Calculated properties

| formula | symmetry | case | functional | remark | result |
|---|---|---|---|---|---|
| diamond-cubic Ge | Fd-3m | Zn_Ge center, most stable geometry for each charge state | r²SCAN | - | isotropic principal value of the elastic dipole (positive if it expands the crystal) (charge -2, Fermi level at the valence band top) 0.7 eV |
| fcc Ni | - | Pd_Ni center | RPBE | this method missed its lab check | isotropic principal value of the elastic dipole (positive if it expands the crystal) 5.9 eV |
| zinc-blende SiGe | - | Ir_Si center, ordered alloy, lowest-energy configuration for each charge state | DD-r2SCAN | not checked against measurements | isotropic principal value of the elastic dipole (positive if it expands the crystal) (charge +1, Fermi level at the valence band top) 0.0 eV |
| rock-salt ZrN | - | Mg_Zr center | GGA-PBEsol | not checked against measurements | isotropic principal value of the elastic dipole (positive if it expands the crystal) -4.0 eV |
| fluorite-type CoSi2 | Fm-3m | Sn on Co's site | GGA-PBEsol | not checked against measurements | isotropic principal value of the elastic dipole (positive if it expands the crystal) 24.1 eV |
| delta-TiN | - | Ir_Ti center | GGA-PBEsol | not checked against measurements | isotropic principal value of the elastic dipole (positive if it expands the crystal) 3.8 eV |
| fcc Ag | - | Rh_Ag center | RPBE | the same calculation in PBEsol missed its lab check | isotropic principal value of the elastic dipole (positive if it expands the crystal) -2.8 eV |
| diamond cubic Si | Fd-3m | interstitial Sc, in its lowest form at each charge | HSE | - | isotropic principal value of the elastic dipole (positive if it expands the crystal) (charge +3, Fermi level at the valence band top) 11.0 eV |
| 3C-SiC | - | Ru_Si center, most stable geometry for each charge state | HSE | not checked against measurements | isotropic principal value of the elastic dipole (positive if it expands the crystal) (charge 0) 7.5 eV |
| bcc Mo | - | Nb_Mo center | r²SCAN | the same calculation in PBEsol missed its lab check | isotropic principal value of the elastic dipole (positive if it expands the crystal) 3.5 eV |
| alpha-Al | - | V_Al center | GGA-PBEsol | this method missed its lab check | isotropic principal value of the elastic dipole (positive if it expands the crystal) -2.7 eV |
| B2 RuAl | Pm-3m | Zr on Ru's site | r²SCAN | not checked against measurements | isotropic principal value of the elastic dipole (positive if it expands the crystal) 14.7 eV |
| B2 NiAl | Pm-3m | In on Al's site | r²SCAN | not checked against measurements | isotropic principal value of the elastic dipole (positive if it expands the crystal) 7.9 eV |
| cubic MgO | Fm-3m | P_O center, most stable geometry for each charge state | r²SCAN | not checked against measurements | isotropic principal value of the elastic dipole (positive if it expands the crystal) (charge -1, Fermi level at the valence band top) 25.8 eV |
| cubic TaC | - | V_Ta center | RPBE | not checked against measurements | isotropic principal value of the elastic dipole (positive if it expands the crystal) -5.2 eV |
| body-centered cubic Ta | - | Si_Ta center | r²SCAN | the same calculation in PBEsol missed its lab check | isotropic principal value of the elastic dipole (positive if it expands the crystal) -6.2 eV |
| zinc-blende GaAs | F-43m | Ge_i center, at the lowest point of the migration energy curve | GGA-PBEsol | the same calculation in r2SCAN missed its lab check | isotropic principal value of the elastic dipole (positive if it expands the crystal) (charge +2, Fermi level at the valence band top) 9.9 eV |
| W | Im-3m | Sn on W's site | GGA-PBEsol | this method missed its lab check | isotropic principal value of the elastic dipole (positive if it expands the crystal) 6.9 eV |
| Rh | Fm-3m | Ge on Rh's site | GGA-PBEsol | this method missed its lab check | isotropic principal value of the elastic dipole (positive if it expands the crystal) 0.8 eV |
| cubic NiSi2 | Fm-3m | Si_Ni center | r²SCAN | not checked against measurements | isotropic principal value of the elastic dipole (positive if it expands the crystal) 9.7 eV |
| fcc Cu | - | Zn_Cu center | r²SCAN | the same calculation in PBEsol missed its lab check | isotropic principal value of the elastic dipole (positive if it expands the crystal) 1.9 eV |
| cubic BAs | - | F_i center, at the lowest point of the migration energy curve | r²SCAN | a rival form or path lies close; not checked against measurements | isotropic principal value of the elastic dipole (positive if it expands the crystal) (charge -1, Fermi level at the valence band top) 9.3 eV |
| cubic ZnS | - | N_S center, most stable geometry for each charge state | r²SCAN | not checked against measurements | isotropic principal value of the elastic dipole (positive if it expands the crystal) (charge -1, Fermi level at the valence band top) -9.6 eV |
| C | Fd-3m | Ru on C's site, in its lowest form at each charge | r²SCAN | - | isotropic principal value of the elastic dipole (positive if it expands the crystal) (charge 0) 34.9 eV |
| rock-salt TiC | Fm-3m | Cl on C's site | r²SCAN | not checked against measurements | isotropic principal value of the elastic dipole (positive if it expands the crystal) 16.9 eV |
| L12 Al3Sc | - | Hf_Sc center | r²SCAN | not checked against measurements | isotropic principal value of the elastic dipole (positive if it expands the crystal) -1.1 eV |
| bcc Fe | Im-3m | V_Fe center, at the lowest point of the migration energy curve | GGA-PBEsol | the same calculation in RPBE missed its lab check | isotropic principal value of the elastic dipole (positive if it expands the crystal) -6.0 eV |
| zinc-blende GaP | F-43m | Si_Ga center, most stable geometry for each charge state | r²SCAN | not checked against measurements | isotropic principal value of the elastic dipole (positive if it expands the crystal) (charge +1, Fermi level at the valence band top) -1.4 eV |
| face-centered cubic Au | - | Sn_Au center | GGA-PBEsol | this method missed its lab check | isotropic principal value of the elastic dipole (positive if it expands the crystal) 5.7 eV |
| face-centered cubic Pt | - | Sb_Pt center | GGA-PBEsol | this method missed its lab check | isotropic principal value of the elastic dipole (positive if it expands the crystal) 8.2 eV |
| cubic CaF2 | Fm-3m | F_i center, most stable geometry for each charge state | DD-r2SCAN | not checked against measurements | isotropic principal value of the elastic dipole (positive if it expands the crystal) (charge -1, Fermi level at the valence band top) 4.8 eV |
| body-centered cubic Nb | - | Mn_Nb center | r²SCAN | the same calculation in PBEsol missed its lab check | isotropic principal value of the elastic dipole (positive if it expands the crystal) -4.1 eV |